Simulation summary

compound & symmetry & system & theory & remark & result \\
\hline
hydroxylated α-Al$_2$O$_3$(0001) with 15.3 bridging OH/nm² & - & reaction O-H* + HfI4 → O-HfI3* + HI (first ligand exchange), in-plane supercell area 1.37 nm² & rev-vdW-DF2//r²SCAN+rVV10 & not checked against measurements & reaction energy with both reactants and products at infinite separation -1.35 eV; overall reaction energy at the best site found, separated reactants to separated products -1.87 eV; E(adsorbed products) − E(separated reactants), before desorption -1.74 eV; desorption energy of the gaseous product 0.40 eV \\
Kr + Hf system (two neutral atoms in free space) & - & lowest-energy state found, zero impact parameter, as a function of c.m. collision energy & scalar-relativistic ωB97M-V & not checked against measurements & turning-point distance for a collision energy of 300 eV 0.926 Å; turning-point distance for a collision energy of 1000 eV 0.681 Å; turning-point distance for a collision energy of 3000 eV 0.503 Å \\
the reaction CHNH2* → NH2* + CH* on Al-terminated RuAl(100) & - & - & r²SCAN+rVV10//rev-vdW-DF2 & the same calculation in rev-vdW-DF2 missed its lab check & activation energy from the adsorbed reactant 0.71 eV \\
Ni2Al3 & P-3m1 & (10-12) surface, outer planes as cut: AlNi/AlNi/Al/AlNi at depths of 0.0/0.5/1.3/2.0 Å, axes: 4.0 × 4.0 × 4.9 Å & r²SCAN+rVV10//rev-vdW-DF2 & not checked against measurements & work function φ 4.7 eV \\
dissociation of an isolated TaI$_3$ molecule into TaI$_2$ and I⁻ upon capture of a free electron & - & - & r²SCAN-D4//ωB97X-D3(BJ) & not checked against measurements; a ground state's spin is unsure & thermochemical threshold E$_{th}$(0 K) 0.42 eV \\
single Sb atom on freestanding pristine monolayer NbS$_2$ in the 1H phase & - & activated state for permeation through the membrane & rev-vdW-DF2 & - & atom-to-midplane distance of the sheet 0.00 Å; Bader partial charge of antimony 0.66 e; Sb magnetic moment (Hirshfeld) 0.00 Bohr magnetons; total magnetization 0 Bohr magnetons; r$_{min}$(Sb–S) 2.41 Å; r$_{min}$(Sb–Nb) 2.54 Å \\
amorphous InGaZnO4 (cooled at 270 K/ps) & - & Ga atom (bonded to 4 O; 3.38 Å from the defect) at interstitial H (charge -1; as a hydroxyl; nearest metals Zn at 2.5 Å, Ga at 2.8 Å, In at 2.9 Å, Zn at 3.0 Å and Ga at 3.1 Å) & HSE06 on r²SCAN geometries & such values missed their lab check; a learned potential made the glass; metals trap two of the electrons, and in HSE06 such forms are almost never as stable as charge +1; includes a lasting rearrangement of the glass; the sign means little, as η is near 1 & C_Q(⁷¹Ga) -16.2 MHz \\
gaseous TeMe(SiH3)⁺ & - & doublet, cation of: methyl(silyl)tellurium & ωB97X-D3(BJ) & - & d(Te–C) 2.114 Å; d(Te–Si) 2.547 Å; C–Te–Si valence angle 95 deg \\
gaseous WHCl2 & - & name: dichlorohydridotungsten & ωB97M-V//ωB97X-D3(BJ) & not checked against measurements & IP_vert 8.46 eV; adiabatic ionization energy (AIE) 8.17 eV; vertical electron affinity 1.40 eV; EA (adiabatic) 1.79 eV; VDE (anion) 2.24 eV \\
B1 MgO & - & substitutional chromium on the magnesium site (CrMg), lowest-energy structure taken separately for each charge & DD-r²SCAN & the supercell may bias an open shell's anisotropy; not checked against measurements & minimum dE_f/dε over defect orientations for biaxial tensile strain in the (001) plane, charge state 0 -87 meV/%; max. slope of formation energy vs. (001) biaxial tensile strain across orientational variants of the defect, charge 0 21 meV/%; rate of change of the formation energy with uniaxial-stress tensile strain along [110], q = 0, lowest value over orientations -41 meV/%; strain sensitivity of the defect formation energy under [110] uniaxial tensile stress, signed maximum over orientations (q = 0) 10 meV/% \\
rutile (TiO$_2$) & - & substitutional cerium on the titanium site (CeTi) & HSE06 hybrid DFT & - & nearest-neighbor Ce-O distance (charge state +2) 2.06 Å; off-center displacement of Ce (charge state +2) 0.57 Å; nearest-neighbor Ce-O distance (charge state 0) 2.14 Å; off-center displacement of Ce (charge state 0) 0.16 Å \\
gas-phase dissociation Hf(EtCp)(NMe2)3 → Hf(NMe2)3 + EtCp & - & - & ωB97M-V//ωB97X-D3(BJ) & not checked against measurements & ΔE$_{diss}$(0 K) 4.45 eV \\
[VOF$_2$(OH)(H$_2$O)$_2$](aq) ⇌ [VO$_2$F$_2$]⁻(aq) + 2 H$_2$O + H⁺(aq) & - & - & LC-ωPBE-D3(BJ)/SMD//B3LYP-D4 with no outer waters and a literature proton hydration energy & the same calculation in ωB97M-V/SMD missed its lab check; the method's mean absolute error on like measurements is 4.1 log units & acid dissociation constant (pKa) at 25 °C -5.6 \\
Mo & Im$\bar{3}$m & freestanding 3.94 nm (100) film, thickness 25 ML, temperature 300 K, current direction [011] & RPBE on rescaled r²SCAN geometries & not checked against measurements & Sharvin conductance per unit width 40.1 G₀/nm; ballistic conductance per unit cross-sectional area 0.783 ×10¹⁵ S/m²; bulk-normalized ballistic conductance per area 0.670; conductivity relative to bulk at the same constant relaxation time 0.435 \\
short-circuited Pt(001)/BaTiO$_3$(001)/Pt(001) capacitor with a tetragonal P4mm film & - & 21 cation planes thick, ending in BaO, fcc Pt strained to fit the film, abrupt single-domain model & PBEsol with a finer k-mesh on r²SCAN+rVV10 geometries & the same calculation in r2SCAN+rVV10 missed its lab check; includes any change in the interface's bonding & ferroelectric modulation of the electron barrier height (polarisation away from minus towards the electrode) -0.45 eV \\
gaseous Ni(C2H4)(CO)⁺ & - & doublet, cation of: carbonyl(ethylene)nickel & ωB97X-D3(BJ) & - & stockholder (Hirshfeld) charge on Ni 0.41 e; sum of Hirshfeld atomic charges over the ethylene ligand 0.34 e; Hirshfeld charge on the CO ligand 0.25 e; Ni Hirshfeld spin population 0.98; Hirshfeld spin population on the ethylene ligand 0.01; Hirshfeld ρ$_s$(CO ligand) 0.01 \\